Task: estimate the HSE06 hybrid DFT result for substitutional N on the O site (site 2 of 2) in Mg₅VO₆ (C2/m, no. 12) (1 in every 18 substituted).
Answer: substitution energy 3.59 eV

Task: estimate the GGA-PBEsol result for ZrMnGe₂(101) surface (P4/nmm, no. 129) (10.4 Å thick layer).
Answer: density of electronic states g(E) within roughly 0.2 eV on either side of the Fermi level 0.634 states/eV per atom, spin polarisation near the Fermi level -16.29 % and highest spin magnetic moment among all atomic sites 2.838 μB

Task: estimate the r2SCAN meta-GGA result for Zr₂Ta₃Si₄(010) surface (P2₁/c, no. 14) (10.2 Å thick layer).
Answer: density of electronic states g(E) within roughly 0.2 eV on either side of the Fermi level 0.471 states/eV per atom

Q: What does GGA-PBEsol give for Ti₆IrCo(100) surface (I4/mmm, no. 139) (8.5 Å thick layer)?
A: The specific surface energy is 2.00 J/m^2.

Task: estimate the HSE06 hybrid DFT result for ordered Ta₀.₅Nb₀.₅W₂(10-10) surface (P-3m1, no. 164) (11.7 Å thick layer) (remark: doubtful).
Answer: density of electronic states g(E) within roughly 0.2 eV on either side of the Fermi level 0.541 states/eV per atom

Task: estimate the HSE06 hybrid DFT result for substitutional Sb on the Al site (next to 7 Al and 5 Mn) in gamma2-Mn₅Al₈ (R3m, no. 160) (1 in every 16 substituted) (remark: doubtful: it includes the strain energy of another functional's geometry).
Answer: substitution energy 0.47 eV

Q: What does r2SCAN meta-GGA give for Mn3SnGe2 (P6/mmm)?
A: The density of electronic states g(E) within roughly 0.4 eV on either side of the Fermi level is 0.448 states/eV per atom, the spin polarisation near the Fermi level is -19.27 % and the highest spin magnetic moment among all atomic sites is 2.519 μB.

Task: estimate the vdW-DF3-opt2 result for a neutral Ge antisite on the N site in antiperovskite Ca₃GeN (35-site supercell, all Δμ = 0 relative to the elemental phases) (remark: doubtful: it includes the strain energy of another functional's geometry).
Answer: formation enthalpy 3.82 eV